{"compound": "TaMo2N", "space_group": "C2/m", "system": "on the lattice of TaV2N", "method": "DFT (PBEsol)", "DOS near EF (about ±0.2 eV) [states/eV per atom]": 0.504, "mean Fermi speed [10⁵ m/s]": 5.523}